Computed values

At the detailed balance with unit sticking on optB88-vdW//rev-vdW-DF2 level, SiCl2F2 adsorbed on CsCl-type RuSi(110) with Ru/Si termination (remark: the same calculation in rev-vdW-DF2 missed its lab check on binding energies) shows a log10 of the desorption rate constant in s⁻¹ (200 °C) of 12.1, a log10 of the desorption rate constant in s⁻¹ (300 °C) of 12.7 and a log10 of the desorption rate constant in s⁻¹ (400 °C) of 13.1.
At the detailed balance with unit sticking on r2SCAN+rVV10//rev-vdW-DF2 level, SiH2Cl2 on Si-terminated Mo5Si3(110) (remark: the same calculation in rev-vdW-DF2 missed its lab check on binding energies) shows a log10 of the desorption rate constant in s⁻¹ (200 °C) of 1.0, a log10 of the desorption rate constant in s⁻¹ (300 °C) of 3.7 and a log10 of the desorption rate constant in s⁻¹ (400 °C) of 5.6.
According to detailed balance with unit sticking on rev-vdW-DF2, Al(CH3CH(CH2)CH3)3/Al3Sc(111) (Al/Sc-terminated) (remark: this method missed its lab check on binding energies) has a log10 of the desorption rate constant in s⁻¹ (200 °C) of 2.6, a log10 of the desorption rate constant in s⁻¹ (300 °C) of 5.4 and a log10 of the desorption rate constant in s⁻¹ (400 °C) of 7.4.
At the detailed balance with unit sticking on rev-vdW-DF2 level, SiFI3 on Si-terminated TaSi2(10-12) (remark: this method missed its lab check on binding energies) shows a log10 of the desorption rate constant in s⁻¹ (200 °C) of 11.0, a log10 of the desorption rate constant in s⁻¹ (300 °C) of 12.0 and a log10 of the desorption rate constant in s⁻¹ (400 °C) of 12.7.
According to detailed balance with unit sticking on r2SCAN+rVV10//rev-vdW-DF2, CH2CO adsorbed on W(110) (remark: the same calculation in rev-vdW-DF2 missed its lab check on binding energies) has a log10 of the desorption rate constant in s⁻¹ (200 °C) of -16.6, a log10 of the desorption rate constant in s⁻¹ (300 °C) of -10.6 and a log10 of the desorption rate constant in s⁻¹ (400 °C) of -6.4.
At the detailed balance with unit sticking on RPBE//rev-vdW-DF2 level, atomic Cl adsorbed on Si-terminated hexagonal MoSi2(10-11) (remark: the same calculation in rev-vdW-DF2 missed its lab check on binding energies) shows a log10 of the desorption rate constant in s⁻¹ (200 °C) of -17.3, a log10 of the desorption rate constant in s⁻¹ (300 °C) of -11.7 and a log10 of the desorption rate constant in s⁻¹ (400 °C) of -7.8.
At the detailed balance with unit sticking on optB88-vdW//rev-vdW-DF2 level, CH3C(CH2)OH adsorbed on the Ru(10-15) surface (remark: the same calculation in rev-vdW-DF2 missed its lab check on binding energies) shows a log10 of the desorption rate constant in s⁻¹ (200 °C) of -2.4, a log10 of the desorption rate constant in s⁻¹ (300 °C) of 1.1 and a log10 of the desorption rate constant in s⁻¹ (400 °C) of 3.5.
At the detailed balance with unit sticking on rev-vdW-DF2 level, CHCCCH adsorbed on Si-terminated IrSi(011) (axes b < a < c) (remark: this method missed its lab check on binding energies) shows a log10 of the desorption rate constant in s⁻¹ (200 °C) of -13.4, a log10 of the desorption rate constant in s⁻¹ (300 °C) of -7.8 and a log10 of the desorption rate constant in s⁻¹ (400 °C) of -3.9.